Computed values

Calculations on monoclinic AgPo₂Br (P2₁/c) with r²SCAN+rVV10 yield a density of 7.77 g/cc, an energy relative to competing phases of 27 meV/atom and a crystal binding energy relative to isolated atoms of 2.59 eV per atom.
With VASP (PBEsol with hybrid band edges), we obtain for Ga-doped Si (10^20.22 cm⁻³) grown at 900 °C (remark: in holes, at the solubility limit) a log₁₀(doping limit/cm⁻³) of 19.47.